Calculated properties

crystal; system; method; remark; result
the reaction AlH(CH3)I* → AlH(CH3)* + I* on Al-terminated θ-CuAl2(001); -; RPBE//rev-vdW-DF2; this method puts whole depositions too far uphill; ΔE of reaction with adsorbates at infinite separation 0.02 eV
reaction Me-amd* → CH3CNCH3* + CH3N* on Al/Sc-terminated Al3Sc(111); Me-amd: N,N'-dimethylacetamidinate; r2SCAN+rVV10//rev-vdW-DF2; not checked against measurements; ΔE of reaction with adsorbates at infinite separation -1.03 eV
RuO(chd)* → RuO* + chd* on the Ru(10-11) surface; chd: 1,3-cyclohexadiene; r2SCAN+rVV10//rev-vdW-DF2; this method puts whole depositions too far uphill; ΔE of reaction with adsorbates at infinite separation -0.27 eV
bare TiN(100); "reaction [C2H5S]* + Ru(tmm)(CO)3 → [C2H5S]Ru(tmm)(CO)2* + CO (Ru(tmm)(CO)3 = tricarbonyl(trimethylenemethane)ruthenium) at a full inhibitor layer of ethanethiol (bound by EtSH → C2H5S* + ½ H2; 5.0 per nm²), less one molecule per cell,, 1.78 nm² cell"; r2SCAN+rVV10; not checked against measurements; reaction energy from the separated reactants to the adsorbed products 0.51 eV
CH3NCH* → CH2NCH* + H* on the Ni/Si-terminated NiSi(010) surface (lattice parameters b < a < c); -; optB88-vdW//rev-vdW-DF2; not checked against measurements; ΔE of reaction with adsorbates at infinite separation 0.12 eV
reaction Hf(HN(CH3)2)N* → HfN* + HN(CH3)2* on Hf/N-terminated HfN(100); -; optB88-vdW//rev-vdW-DF2; "this method puts whole depositions too far uphill; the program warned about an electronic state"; ΔE of reaction with adsorbates at infinite separation 0.03 eV
otherwise bare Si(001)-2×1 with one Ga atom in the nearest like top site that isn't bonded to the site; reaction Cl* + H* → HCl(g) (recombinative desorption) at the two atoms of one dimer (Si-Cl and Si-H), cell cross-section 2.36 nm² parallel to the surface; rev-vdW-DF2//r2SCAN+rVV10; not checked against measurements; reaction energy to the separated products 2.67 eV
transfer of one nitrogen atom from adsorbed MoNCl4 to the Mo/N-terminated β-Mo2N(001) surface to leave adsorbed MoCl4; -; RPBE//rev-vdW-DF2; this method puts whole depositions too far uphill; ΔE of reaction with adsorbates at infinite separation -0.52 eV
Cu (111), bare; "reaction [C4H9S]* + Hf(NEtMe)4 → NEtMe* + [C4H9S]Hf(NEtMe)3* (Hf(NEtMe)4 = tetrakis(ethylmethylamido)hafnium) at a full inhibitor layer of butanethiol (bound by BuSH → C4H9S* + ½ H2; 6.1 per nm²), cell footprint 1.48 nm²"; r2SCAN+rVV10; "not checked against measurements; a product has no bond to the surface, and might desorb; a surface atom is drawn up, over an unknown barrier; the separated products may be too high"; reaction energy between isolated reactants and isolated products 4.51 eV
bare TiSi2(001) in the C54 phase; "reaction Mo(cht)(CO)3 → C10H7MoO3* + H* (by C-H scission; Mo(cht)(CO)3 = tricarbonyl(cycloheptatriene)molybdenum), cell footprint 1.57 nm²"; rev-vdW-DF2//r2SCAN+rVV10; "not checked against measurements; other bonds change too; the slab has a lower form"; reaction energy from the separated reactants to the adsorbed products -2.23 eV
reaction Al(CH3)(Cp)* → Al(CH3)* + (Cp)* on Al/Rh-terminated RhAl(110); -; r2SCAN+rVV10//rev-vdW-DF2; this method puts whole depositions too far uphill; ΔE of reaction with adsorbates at infinite separation 0.10 eV
AlH2(CH3)(a) → AlH2(a) + CH3(a) at the Al-terminated Al3Ta(110) surface; -; optB88-vdW//rev-vdW-DF2; this method puts whole depositions too far uphill; ΔE of reaction with adsorbates at infinite separation 0.78 eV
step in which adsorbed CH3NC and adsorbed O react to give adsorbed CH2NC and adsorbed OH on Co(0001); -; optB88-vdW//rev-vdW-DF2; not checked against measurements; ΔE of reaction with adsorbates at infinite separation 0.68 eV
Si3N4 (amorphous); reaction Si-N + H2 → Si-H + H-N of one molecule with one Si-N bond, single typical site: bond length 1.75 Å, Si under attack with 4 N neighbors, departing N with 3 Si neighbors and angles to the bond of 113° and 123°; r2SCAN+rVV10; "this method missed its lab check on reaction energies; a learned potential made the glass; the attacked bond doesn't fully break"; net reaction energy E_rxn (reference: molecule in vacuum and empty glass matrix, negative values favorable) 1.10 eV
Si(111), with one H on each top Si atom; etch step (*Si)SiI3 → *SiI + SiI2(g) (SiI2 leaving), 1.15 nm² cell; HSE06-D3(BJ)//r2SCAN+rVV10 with a CCSD(T) cluster correction; r2SCAN+rVV10 missed its lab check on desorption; reaction energy to separated products 1.69 eV
otherwise hydrogen-terminated 4H-SiC(0001) surface with steps one bilayer high; "reaction SiH2Cl* + H* → SiH2* + HCl(g) (elimination from an adsorbed fragment; the group's Cl leaves with the other site's H, and its Si atom bonds to that site) at an atom of a step's edge and a top atom bonded to it (C-SiH2Cl and Si-H), cell cross-section 2.62 nm² parallel to the surface"; RPBE//r2SCAN+rVV10; "not checked against measurements; the initial surface has a lower form"; "reaction energy to the separated products 2.05 eV; reaction energy ΔE before by-product desorption, products adsorbed 2.03 eV"
Ti(CH3)2* → Ti(CH3)* + CH3* on the Si-terminated TiSi(210) surface (b < c < a); -; RPBE//rev-vdW-DF2; this method puts whole depositions too far uphill; ΔE of reaction with adsorbates at infinite separation 0.91 eV
α-cristobalite SiO2(101) with 4.9 Si-H per nm²; reaction Si-H* + MoCl5 → Si-MoCl4* + HCl, 1.63 nm² cell; r2SCAN+rVV10; not checked against measurements; "reaction energy from the separated reactants to the adsorbed products 0.32 eV; reaction energy between isolated reactants and isolated products 0.57 eV; product desorption energy 0.25 eV"
OH-terminated amorphous TiO2 (4.1 OH nm⁻²); "reaction O-H* + HfCl4 → O-HfCl3* + HCl at a full inhibitor layer of trimethoxy(propyl)silane (bound by Si(nPr)(OMe)3 + H* → SiC5H13O2* + CH4O; 2.0 per nm²), cell footprint 1.46 nm²"; r2SCAN+rVV10; "not checked against measurements; one patch of a glass that a learned potential made"; reaction energy between isolated reactants and isolated products -0.98 eV
surface reaction AlH(N(CH3)3)(ads) → AlH(ads) + N(CH3)3(ads) on Ni(111); -; optB88-vdW//rev-vdW-DF2; this method puts whole depositions too far uphill; ΔE of reaction with adsorbates at infinite separation 0.09 eV
SiH2Br2(a) → SiHBr2(a) + H(a) on the Mo(110) facet; -; r2SCAN+rVV10//rev-vdW-DF2; not checked against measurements; ΔE of reaction with adsorbates at infinite separation -0.05 eV
c-C5H5(a) + O(a) → c-[CCHCHCHCH](a) + OH(a) on Ir(111); -; r2SCAN+rVV10//rev-vdW-DF2; not checked against measurements; ΔE of reaction with adsorbates at infinite separation 0.85 eV
organosilicate glass (SiCOH) with 25% of its bridges as Si-CH2-Si (Si32C16O48H32 model); reaction Si-O + HBr → Si-Br + H-O of one molecule with one Si-O bond, 3-bond average, typical sites; PBE0-D3(BJ) on r2SCAN+rVV10 geometries; "the same calculation in r2SCAN+rVV10 missed its lab check on reaction energies; the glass is a bond-switching model; at some sites the attacked bond doesn't fully break"; net reaction energy E_rxn (reference: molecule in vacuum and empty glass matrix, negative values favorable) 1.03 eV
HF(ad) → F(ad) + H(ad) on PtSi(011) (Si termination, b < a < c); -; optB88-vdW//rev-vdW-DF2; not checked against measurements; ΔE of reaction with adsorbates at infinite separation -2.24 eV
ZrO2 (amorphous); reaction Zr-O + NH3 → Zr-NH2 + H-O of one molecule with one Zr-O bond, at one 2.18 Å bond picked for a low product, with the attacked Zr bonded to 6 O, and the leaving O to 4 Zr at angles of 100°, 103° and 106° to the bond; rev-vdW-DF2 on r2SCAN+rVV10 geometries; "the same calculation in r2SCAN+rVV10 missed its lab check on reaction energies; a learned potential made the glass; other bonds change too; the search is unsure in glasses with a metal; the attacked bond doesn't fully break"; net reaction energy E_rxn (reference: molecule in vacuum and empty glass matrix, negative values favorable) -0.06 eV
breakdown of CH3N(CH3)CCH already adsorbed on Al/Ni-terminated NiAl(110) into N(CH3)2* and CHC*; -; rev-vdW-DF2; not checked against measurements; ΔE of reaction with adsorbates at infinite separation 0.28 eV
the reaction OSiO* → SiO* + O* on Ru/Si-terminated CsCl-type RuSi(110); -; rev-vdW-DF2; "not checked against measurements; the surface itself rearranges; a pose that displaces a surface atom is lower"; ΔE of reaction with adsorbates at infinite separation 0.81 eV
otherwise clean Si(001)-2×1, with its top layer of Ge; "reaction AsH* → As* + H* (decomposition of an adsorbed fragment; the group's H moves to a surface Ge atom that is two bonds from its site) bridging the two atoms of one dimer (Ge and Ge), 2.36 nm² cell"; r2SCAN+rVV10; not checked against measurements; reaction energy 0.22 eV
MgSiO3 (amorphous); reaction Mg-O + HF → Mg-F + H-O of one molecule with one Mg-O bond, for cleavage of one typical Mg–O bond of length 2.35 Å, Mg center bound to 6 O, departing O bound to 1 Si and 3 Mg, angles at O of 79°, 113° and 126° to the bond; PBE0-D3(BJ) on r2SCAN+rVV10 geometries; "the same calculation in r2SCAN+rVV10 missed its lab check on reaction energies; a learned potential made the glass; other bonds change too; the search is unsure in glasses with a metal; the molecule falls apart with no barrier"; net reaction energy E_rxn (reference: molecule in vacuum and empty glass matrix, negative values favorable) -0.52 eV
OH-terminated amorphous Al2O3 (7.2 OH nm⁻²); reaction O-H* + GaCl3 → O-GaCl2* + HCl, cell footprint 1.11 nm²; r2SCAN+rVV10; "not checked against measurements; one patch of a glass that a learned potential made; other bonds change too; the slab has a lower form"; "reaction energy from the separated reactants to the adsorbed products -1.17 eV; reaction energy between isolated reactants and isolated products -0.78 eV; product desorption energy 0.39 eV"
CH3C(CH3)OH(a) → CH3C(CH3)O(a) + H(a) on the Rh(111) facet; -; RPBE//rev-vdW-DF2; not checked against measurements; ΔE of reaction with adsorbates at infinite separation -0.16 eV
Ni–I bond cleavage in adsorbed NiI, leaving Ni* and I*, on NiSi2(111) with Si termination; -; r2SCAN+rVV10//rev-vdW-DF2; this method puts whole depositions too far uphill; ΔE of reaction with adsorbates at infinite separation 0.02 eV